Calculated properties

ZrMo2C2 in R-3m by r2SCAN meta-GGA => net magnetization 0.0 μB/atom
ZrSm2S5 in Pnma by r2SCAN meta-GGA (remark: 4f moments left out) => net magnetization 0.0 μB/atom
InNiCu2 in Pmmn by r2SCAN meta-GGA => net magnetization 0.0 μB/atom
Hf20SrSe12 in P2_1/m by r2SCAN meta-GGA => net magnetization 0.0 μB/atom
P2O3 in P2_1 by r2SCAN+rVV10 => net magnetization 0.0 μB/atom
YPb2Sb2 in R-3m by r2SCAN meta-GGA => net magnetization 0.0 μB/atom
GaBe3Ti2 in P6_3/mmc by r2SCAN meta-GGA (remark: the magnetic order is undecided) => net magnetization 0.4 μB/atom
AuMgK2As in P6_3/mmc by r2SCAN meta-GGA => net magnetization 0.0 μB/atom